{"formula": "tetragonal Y₂IrZnC", "sg": "P4/mmm", "xc": "r2SCAN meta-GGA", "occupation n_2p per C atom": 3.3, "barycentre of the filled part of the C 2p band referenced to the Fermi energy [eV]": -4.43}
{"formula": "cubic Hf₂RuPd", "sg": "Fm-3m", "xc": "r2SCAN meta-GGA", "occupation n_5d per Hf atom": 2.9, "barycentre of the filled part of the Hf 5d band referenced to the Fermi energy [eV]": -2.99, "occupation n_4d per Ru atom": 7.4, "barycentre of the filled part of the Ru 4d band referenced to the Fermi energy [eV]": -2.79, "occupation n_4d per Pd atom": 9.2, "barycentre of the filled part of the Pd 4d band referenced to the Fermi energy [eV]": -4.23}